DFT results

At the DFT (r2SCAN) level, tetragonal Ni5Te4 (I4/m) shows a DOS(EF) (with SOC) of 0.73 per eV per atom. According to DFT (r2SCAN), Ca3Au2Sb (P-3m1) has a DOS(EF) (with SOC) of 0.31 per eV per atom.